Computed values

When Y5Te5Se2 in C2/m is calculated with r2SCAN+rVV10, the calculated band gap with SOC is 0.00 eV.
We ran r2SCAN on Ta2O5 in Cmcm and found that its m_e* (DOS) is 1.7 m_e, its electron effective density of states (Nc) at 300 K is 5.4e+19 cm⁻³, its energy separation between the two lowest conduction bands is 0.12 eV, its hole mass is 1.8 m_e, its density of states effective mass of holes is 2.8 m_e and its N_V (300 K) is 1.2e+20 cm⁻³.
When Zr2Ni in C2/m is calculated with r2SCAN, the imaginary part of the interband dielectric function at 3 eV is 16 and the imaginary part of the interband dielectric function at 5 eV is 8.7.
We ran r2SCAN on CaLaPdGe2 in C2/m and found that its partial DOS of Ca 3d states at E_F per eV and Ca atom is 0.24, its partial DOS of La 5d states at E_F per eV and La atom is 0.57, its partial DOS of La 4f states at E_F per eV and La atom is 0.081, its partial DOS of Pd 4d states at E_F per eV and Pd atom is 0.27, its partial DOS of Ge 4s states at E_F per eV and Ge atom is 0.011 and its partial DOS of Ge 4p states at E_F per eV and Ge atom is 0.50.
When NbNiB2 in Pnma is calculated with r2SCAN, the 4d-projected electron count per Nb site in the occupied bands is 4.1, the centre of gravity of the occupied Nb 4d states with respect to the Fermi energy is -3.63 eV, the 3d-projected electron count per Ni site in the occupied bands is 8.7, the centre of gravity of the occupied Ni 3d states with respect to the Fermi energy is -2.72 eV, the 2p-projected electron count per B site in the occupied bands is 2.6 and the centre of gravity of the occupied B 2p states with respect to the Fermi energy is -4.91 eV.
We ran r2SCAN on SrPt2Au4 in I4/mmm and found that its shear modulus G is 36.1 GPa, its Young's modulus (Y) is 99.6 GPa, its Poisson ratio is 0.38, its crystallographic density D_x is 15.7 g/cm³, its B is 137 GPa and its universal anisotropy index A^U is 1.2.
When K2SnF8 in C2/m is calculated with r2SCAN, the 2p-projected electron count per F site in the occupied bands is 5.5 and the mean energy of the filled fluorine 2p states measured from the valence band edge is -1.26 eV.
When Ti2NiPtAl2 in P-6m2 is calculated with r2SCAN, the N(E_F) is 0.53 per eV per atom.
We ran r2SCAN+U on Tl2Ra2Ca2Cu3O10 in Imm2 and found that its N(E_F) is 0.033 per eV per atom.
We ran r2SCAN on USbAs in P4/nmm and found that its plasma frequency is 2.33 eV, its Fermi-surface rms average of v_F is 4.13 ×10⁵ m/s, its product of resistivity and mean free path is 43.7 ×10⁻¹⁶ Ω m², its plasma frequency along the direction where it is lowest is 0.76 eV, its largest principal plasma frequency is 2.80 eV and its resistivity × MFP along the best axis is 30.8 ×10⁻¹⁶ Ω m².
We ran r2SCAN on Mn3Si2Se6 in P-31c and found that its bandgap pressure coefficient α_P is -66.4 meV/GPa, its calculated ∂E_g/∂(ln V) is 3.00 eV, its calculated rate of change of the minimum vertical gap with the natural logarithm of volume is 3.31 eV, its volume scaling exponent of the magnetic moment is 0.16 and its B is 45.1 GPa.
When ZnCr2(SeO3)4 in Pc is calculated with r2SCAN+U shifted to the HSE06 gap, the refractive index at 589 nm at 24° to the c axis is 1.96, the b-axis refractive index at 589 nm is 1.96 and the refractive index at 589 nm in a direction 22° from the a axis is 2.00.